formula & symmetry & case & method & remark & result \\
\hline
Ba$_2$Au$_4$ZnGa$_3$ & C222, no. 21 & - & PBEsol & - & DOS within ~0.4 eV of E$_F$ 0.532 states/eV per atom \\
Sr$_2$CuFeO$_3$S(1 0 0) surface & P4/nmm, no. 129 & 5.8 Å film & HSE06 & doubtful & electron affinity 2.70 eV \\